{"compound": "tetragonal (P42/nmc) ZrO2 with Yb on 12.5% of the cation sites and compensating vacancies on 3.12% of the O sites", "system": "stress-free, one quasi-random Zr28Yb4O62 cell", "method": "HSE06 on r2SCAN+rVV10 geometries", "remark": "not checked against measurements; 4f levels left out", "theoretical band gap (counting any defect levels) [eV]": 5.56}
{"compound": "tetragonal (P42/nmc) Hf0.5Zr0.5O2 with Nb on 6.25% of the cation sites and N on 3.12% of the anion sites", "system": "stress-free, one quasi-random Hf15Zr15Nb2O62N2 cell", "method": "HSE06 on r2SCAN+rVV10 geometries", "remark": "not checked against measurements", "theoretical band gap (counting any defect levels) [eV]": 4.79}
{"compound": "defect-pyrochlore KTaO3", "system": "stress-free, space group Fd-3m", "method": "HSE06 on r2SCAN+rVV10 geometries", "remark": "not checked against measurements; the defect-pyrochlore cell's phonons weren't tested", "theoretical band gap [eV]": 4.90}
{"compound": "rock salt AlN with Er on 50% of the cation sites", "system": "stress-free, one quasi-random Al24Er24N48 cell", "method": "HSE06 on r2SCAN+rVV10 geometries", "remark": "this method missed its lab check; 4f levels left out", "theoretical band gap (counting any defect levels) [eV]": 2.31}
{"compound": "P21/c Hf0.5Zr0.5O2 with 3.12% of the cations replaced by Zn, charge-balanced by O vacancies at 1.56% site concentration", "system": "zero external stress, random alloy modelled by one Zr16Hf15ZnO63 SQS", "method": "r2SCAN+rVV10", "remark": "not checked against measurements", "theoretical band gap (counting any defect levels) [eV]": 4.25}
{"compound": "polar orthorhombic (Pca21) Hf0.5Zr0.5O2 with Si on 6.25% of the cation sites", "system": "epitaxial constraint: polar phase (001), biaxial strain 0%, orientation of lowest energy for this phase, 1 SQS, Hf15Zr15Si2O64", "method": "HSE06 on r2SCAN+rVV10 geometries", "remark": "not checked against measurements", "theoretical band gap (counting any defect levels) [eV]": 5.64}
{"compound": "layered hexagonal (held flat) AlN with Mg on 25% of the cation sites and Si on 25% of the cation sites", "system": "stress-free, one quasi-random Al24Mg12Si12N48 cell", "method": "PBEsol", "remark": "the same calculation in HSE06 missed its lab check", "theoretical band gap (counting any defect levels) [eV]": 2.09}
{"compound": "antipolar orthorhombic (Pbca) ZrO2 doped with 37.5 cat.% Sn", "system": "zero external stress, random alloy modelled by one Zr20Sn12O64 SQS", "method": "PBEsol", "remark": "not checked against measurements", "theoretical band gap (counting any defect levels) [eV]": 2.81}